DFT results

Compound, Space group, Case, Functional, E(ε) − E(0) [meV per atom], Average of the two in-plane principal stresses (tension taken as positive) [GPa]
Al4P2AsSb, Amm2, +1.5% biaxial strain in the (001) plane, PBEsol, 3.311, 1.533